Computed values

* wurtzite aluminum monophosphide: WC hole effective mass mh* harmonically averaged over directions 0.427 m0
* FePtNi6 (space group Pmm2), biaxial ε∥ = +1%, (010) plane: GGA-PBEsol d_max from Ni to its first coordination shell 2.590 Å, strain component in the direction normal to (010) -0.867 %
* B2 YZn (space group Pm-3m): r2SCAN meta-GGA average DOS within approximately ±0.2 eV of the Fermi level 0.898 states/eV per atom, Fermi velocity averaged over the Fermi surface 3.891 10⁵ m/s
* PbSnAs2 (space group R3m): PBE+D3(BJ) mean atomic volume 33.7 Å³ per atom